First-principles data

| formula | method | result |
|---|---|---|
| orthorhombic MoO3(100)/orthorhombic Sr2PdO3(001) | r²SCAN+rVV10 with HSE06 band edges | VBM of MoO3 relative to Sr2PdO3 -2.43 eV; CBM of MoO3 relative to Sr2PdO3 -1.26 eV |
| I4/mmm Ba3In2O6(001) on Amm2 BaTiO3(100) | r²SCAN+rVV10 with HSE06 band edges | VBM of Ba3In2O6 relative to BaTiO3 0.601 eV; CBM of Ba3In2O6 relative to BaTiO3 -0.799 eV |
| trigonal BaMg2As2(10-11)/rhombohedral Ag3AsSe3(11-20), lattice match 2 | r²SCAN+rVV10 with HSE06 band edges | VBM of BaMg2As2 relative to Ag3AsSe3 0.0166 eV; CBM of BaMg2As2 relative to Ag3AsSe3 0.244 eV |
| tetragonal SnO(001)/cubic K2O(111) | r²SCAN+rVV10 with HSE06 band edges | VBM of SnO relative to K2O 0.222 eV; CBM of SnO relative to K2O -2.75 eV |
| monoclinic HfSe3(001)/orthorhombic BiGaO3(001) | r²SCAN+rVV10 with HSE06 band edges | VBM of HfSe3 relative to BiGaO3 1.36 eV; CBM of HfSe3 relative to BiGaO3 -0.755 eV |
| orthorhombic ScAlN2(010) [wurtzite (10-10)]/rhombohedral NiTiO3(10-11) | r²SCAN+rVV10 with HSE06 band edges | VBM of ScAlN2 relative to NiTiO3 1.18 eV; CBM of ScAlN2 relative to NiTiO3 1.22 eV |
| TiO2(101) [I41/amd]/SiO2(110) [I-42d] | r²SCAN+rVV10 with HSE06 band edges | VBM of TiO2 relative to SiO2 0.885 eV; CBM of TiO2 relative to SiO2 -3.35 eV |
| cubic PbS(100)/cubic BaO(100) | r²SCAN+rVV10 with HSE06 band edges | VBM of PbS relative to BaO 1.43 eV; CBM of PbS relative to BaO -1.35 eV |